DFT results

wurtzite CdS (P63mc), +2.4% biaxial strain in the (0001) plane, other dimensions held / PBEsol / calculated band gap: 0.98 eV [measured: unstrained CdS (wurtzite, P63mc): band gap 2.42 eV (at Γ)]
TaW (P4/mmm) / PBEsol / calculated band gap: 0.00 eV
Na$_6$PBi (R$\bar{3}$m), (0001) in-plane biaxial strain of +1.2% / mBJ / calculated band gap: 1.13 eV
ScAlO3 (C2/c), at 4 GPa / PBE / calculated band gap: 4.00 eV
Ge2ZrSiO6 (Pmm2) / HSE06 / calculated band gap: 2.70 eV
MnFeCo6 (P4/mmm), at 6 GPa / PBEsol / calculated band gap: 0.00 eV
ideal β-cristobalite germanium dioxide (Fd$\bar{3}$m) / HSEsol / calculated band gap: 4.56 eV [measured: GeO2 (rutile, P42/mnm): band gap 4.68 eV]
ordered Mg$_{0.75}$Zn$_{0.25}$O (R$\bar{3}$m) / revPBE+D3(BJ) (remark: doubtful: the cell isn't fully relaxed) / calculated band gap: 3.33 eV
ordered Mg$_2$Sn$_{0.5}$Ge$_{0.5}$ (P4/mmm) / PBEsol / calculated band gap: 0.00 eV
ordered Ga$_{0.75}$Al$_{0.25}$P (P3m1), lattice parameters set to Ga$_3$AlAs$_4$ values / PBEsol+D3 / calculated band gap: 1.03 eV
rock-salt PbTe (Fm-3m), at 2 GPa / HSE06@PBE / calculated band gap: 0.88 eV [measured: PbTe (cubic, Fm-3m) at ambient pressure: band gap 0.31 eV (298 K)]
boron nitride, sheet / r²SCAN+rVV10 / calculated band gap: 5.18 eV